First-principles data

Within PBE0-D3(BJ), the gas-phase reaction Sn(NH2)3(NMe2) → Sn(NH2)2(NMe2) + NH2 is found to have a Sn-N distance to the leaving ligand in the reactant of 2.026 Å, a total Wiberg-Mayer bond order to the leaving ligand of 0.82, a relaxed force constant of the bond that breaks of 261 N/m, a Bader charge on the leaving ligand in the reactant of -0.54 e and an electronic dissociation energy to unrelaxed fragments of 323 kJ/mol.

Within rev-vdW-DF2//r2SCAN+rVV10, the reaction OH* + aniline → NHPh* + H2O (surface group's replacement) on hydroxylated MgO(111), with 13.1 bridging OH per nm² (0.91 nm² cell) (remark: not checked against measurements; includes a rearrangement after desorption; the product isn't quite the equation's) is found to have a desorption energy of the gaseous product of -0.71 eV.